DFT results

Within HSE06 hybrid DFT, GaBiO₃(001) (#14) (d_slab = 3.8 Å) is found to have a mean distance to the nearest neighbour of 1.936 Å, a distance between the film's outermost nuclei of 2.571 Å and a shortest distance between two atoms of 1.886 Å.
Ga₄NiRh₂La(10-10) (#166) (d_slab = 3.6 Å) was studied in GGA-PBEsol, where its surface energy equals 1.50 J/m².
The neutral Pd_{Ag} defect in GaAg₂PdF₆ (#2) (30 atoms per supercell) was studied in HSE06 hybrid DFT (remark: doubtful: the average over energy may be far from the value at the Fermi level itself, and can even change the other way), where its density of states within about 0.4 eV of the Fermi level equals 0.187 states/eV per atom.
Within GGA-PBEsol, the Hg_{In} defect in MnInScSe₃ (#63) (on 1 of 6 sublattice sites) (remark: not the ground state) is found to have a lattice constant a of 3.836 Å, a lattice constant b of 13.34 Å, a lattice constant c of 10.46 Å, a mean distance from the doped site to its 10 nearest neighbours of 3.267 Å and a change in volume per atom of -0.488 %.
Within r2SCAN+D3(BJ), PtAgScO₄ (#74) is found to have a calculated widest gap near the Fermi level of 1.298 eV and a calculated gap between filled and empty levels of 1.298 eV.
The Bi_{Ta} defect (next to 4 S and 2 Se) in MoTa₃S₆Se₂ (#44) (on 1 of 6 sublattice sites) was studied in HSE06+D3(BJ) (remark: doubtful: the cells may differ in a second way, such as a distortion that only some of them made, so their differences needn't come from the stated change), where its density of states within about 0.4 eV of the Fermi level equals 0.317 states/eV per atom.
Within DFT-LDA, MgCdZnTe3 (Imm2) is found to have an electron effective mass of 0.09 electron masses.
Within vdW-DF-cx, the Ti_{Ge} defect in GeSb₂Te₄ (#160) (on 1 of 7 sublattice sites) (remark: doubtful: it includes the strain energy of another functional's geometry) is found to have a substitution energy of -0.21 eV.
The (10-10) surface of W6Ag (R-3) (3.4 Å film) was studied in mTASK, where its work function equals 4.14 eV.
ordered AlP₀.₅As₀.₅(11-20) (#166) (d_slab = 7.2 Å) was studied in GGA-PBEsol, where its surface energy equals 0.85 J/m².
AlNiPdHf (#187) was studied in GGA-PBEsol, where its bulk modulus equals 168 GPa.
Within r2SCAN meta-GGA, F substituting for O in LiNO3 (C2/c) (1 in 18) is found to have a net spin moment of the cell of 1 μB and a largest spin moment on one atom of 0.344 μB.